DFT results

Task: estimate the DFT-HSE06 result for K₂Rb₂CsH₅ in #12.
Answer: mean atomic volume 26.6 Å³ per atom

Q: What does DFT-r2SCAN give for La₂Cs₂SSe₃ in #156?
A: The mean atomic volume is 35.5 Å³ per atom.